Q: What does LAK give for ordered WVS0.5Te3.5 (space group P3m1, no. 156)?
A: The density of states within about 0.4 eV of the Fermi energy is 0.191 states/eV per atom, the spin polarization around the Fermi energy is -5.24 % and the largest local spin magnetic moment μ_spin is 1.194 μB.

Task: estimate the r²SCAN+SOC result for Ta6PdSn (space group P3, no. 143) (remark: doubtful: the average over energy may be far from the value at the Fermi level itself, and can even change the other way).
Answer: density of states within about 0.4 eV of the Fermi energy 0.937 states/eV per atom

Q: What does DFT (r2SCAN) give for V5Re6Si (space group Cmmm, no. 65) (in the unit cell of V5Mn6Si)?
A: The density of states within about 0.4 eV of the Fermi energy is 0.421 states/eV per atom.

Q: What does DFT (r2SCAN) give for Ba4AgAu2Bi (space group R-3m, no. 166)?
A: The density of states within about 0.4 eV of the Fermi energy is 0.552 states/eV per atom.

Q: What does TM give for HfFe2Al (space group P4/mmm, no. 123) (ordered P4/mmm structure with 67% unlike-atom pairs)?
A: The density of states within about 0.4 eV of the Fermi energy is 0.879 states/eV per atom and the largest local spin magnetic moment μ_spin is 0.424 μB.

Q: What does MS1 give for Be2Ag4SiGeTe8 (space group Amm2)?
A: The density of states within about 0.4 eV of the Fermi energy is 0.198 states/eV per atom.

Q: What does DFT (r2SCAN) give for Fe2CoPd9 (space group P4/mmm, no. 123) (+6.75% shear deformation between [001] and [100])?
A: The density of states within about 0.4 eV of the Fermi energy is 0.783 states/eV per atom, the spin polarization around the Fermi energy is -50.07 % and the largest local spin magnetic moment μ_spin is 3.473 μB.

Q: What does DFT (PBEsol) give for Ca2Ag (space group Pnma)?
A: The density of states within about 0.4 eV of the Fermi energy is 0.802 states/eV per atom and the energy relative to the I4/mcm phase is 19.63 meV atom⁻¹.